First-principles data

Task: estimate the PBEsol on HSE06 geometries result for Ta on Hf's site in HfZrO4 (Pc) (polar orthorhombic phase, Hf and Zr in alternate (001) planes, charge -1, spin 1, about C1 symmetry, nucleus: Ta with 7 O at 2.11 to 2.30 Å, part of the defect and with the most spin) (remark: transition-metal guests' couplings missed their lab check; much of the isotropic part may be the PAW potential's error; the PAW potential made test molecules' isotropic parts too large; the orbital term is left out, and may be large; the isotropic part lacks core polarization).
Answer: isotropic ¹⁸¹Ta hyperfine coupling a -233 MHz